Calculated properties

Formula; Symmetry; Theory; Square root of the a-axis mean-square displacement of O at 298 K [angstrom]; r.m.s. amplitude of vibration of oxygen parallel to the b axis at 298 K [angstrom]; rms vibrational amplitude of oxygen in the c direction at 298 K [angstrom]; Square root of the a-axis mean-square displacement of F at 298 K [angstrom]; r.m.s. amplitude of vibration of fluorine parallel to the b axis at 298 K [angstrom]; rms vibrational amplitude of fluorine in the c direction at 298 K [angstrom]
monoclinic Gd4B4O11F2; C2/c; DFT (r2SCAN); 0.085; 0.073; 0.073; 0.082; 0.101; 0.125